PBEsol+DMFT run on naquite (FeSi) finished: highest long-lived on-site d-electron moment in the paramagnetic (PM) phase = 0.299 μ_B, largest equal-time local magnetic moment of any d shell = 1.622 μ_B
PBEsol+DMFT run on orthorhombic MoNiO4 (Cmcm), (110) face, 4.7 Å thick film finished: highest long-lived on-site d-electron moment in the paramagnetic (PM) phase = 1.851 μ_B, largest equal-time local magnetic moment of any d shell = 1.897 μ_B
PBEsol+DMFT run on Pt12Co2Ni (I4/m) finished: highest long-lived on-site d-electron moment in the paramagnetic (PM) phase = 1.679 μ_B, largest equal-time local magnetic moment of any d shell = 1.932 μ_B, QP mass enhancement = 2.478
PBEsol+DMFT run on HfTiTaFe (Fmmm) finished: highest long-lived on-site d-electron moment in the paramagnetic (PM) phase = 0.550 μ_B, largest equal-time local magnetic moment of any d shell = 1.757 μ_B, QP mass enhancement = 1.375
PBEsol+DMFT run on Zr3NiO (Cmcm), Si substituting for Ni, 1 in 6 finished: highest long-lived on-site d-electron moment in the paramagnetic (PM) phase = 0.060 μ_B, largest equal-time local magnetic moment of any d shell = 1.068 μ_B
PBEsol+DMFT run on cubic AlMn2Ti (Fm-3m) finished: highest long-lived on-site d-electron moment in the paramagnetic (PM) phase = 1.419 μ_B, largest equal-time local magnetic moment of any d shell = 2.352 μ_B
PBEsol+DMFT run on hexagonal Mo2S8TaV (P-6m2), S(i)^× defect, 36 atoms per supercell (remark: doubtful: the cells may differ in a second way, such as a distortion that only some of them made, so their differences needn't come from the stated change) finished: highest long-lived on-site d-electron moment in the paramagnetic (PM) phase = 0.539 μ_B, largest equal-time local magnetic moment of any d shell = 1.843 μ_B
PBEsol+DMFT run on rhombohedral Cr2Hf2N5Ti (R-3m) finished: highest long-lived on-site d-electron moment in the paramagnetic (PM) phase = 2.660 μ_B, largest equal-time local magnetic moment of any d shell = 2.942 μ_B
PBEsol+DMFT run on tetragonal Ca4CdCu3O8 (I4/mmm) finished: highest long-lived on-site d-electron moment in the paramagnetic (PM) phase = 0.351 μ_B, largest equal-time local magnetic moment of any d shell = 0.895 μ_B, QP mass enhancement = 2.734
PBEsol+DMFT run on orthorhombic CrGdO3 (Pnma), N(O) defect (4-fold site), substituted fraction x = 1/24 (remark: not the ground state) finished: highest long-lived on-site d-electron moment in the paramagnetic (PM) phase = 2.879 μ_B, largest equal-time local magnetic moment of any d shell = 3.030 μ_B
PBEsol+DMFT run on PdRh, (0001) slab, t_film ≈ 9 Å, surface ∥ parent {0001}_hex, Li replacing the outermost Pd finished: highest long-lived on-site d-electron moment in the paramagnetic (PM) phase = 0.156 μ_B, largest equal-time local magnetic moment of any d shell = 1.241 μ_B, QP mass enhancement = 1.211
PBEsol+DMFT run on trigonal Fe4MoTa (P-3m1) finished: highest long-lived on-site d-electron moment in the paramagnetic (PM) phase = 0.507 μ_B, largest equal-time local magnetic moment of any d shell = 1.866 μ_B, QP mass enhancement = 1.555